Simulation summary

Calculations on a (010)-oriented surface of Ca2FePtO6 [P21/c, #14] (terminated by 2 O, with Ca beneath) with DFT-r2SCAN yield a site-projected magnetic moment of the outermost Fe atoms of 2.78 μB.